As$_{2}$Se$_{3}$ in C2/m, No. 12, vanadium substituting for As, Wyckoff letter i, multiplicity 4, bonded to 6 Se, mean bond length 2.68 Å | HSE06 hybrid DFT | minimum V–Se interatomic distance in charge state 0 2.56 Å | off-center distance of the V dopant, charge state 0 0.17 Å | minimum V–Se interatomic distance in charge state -1 2.62 Å | off-center distance of the V dopant, charge state -1 0.17 Å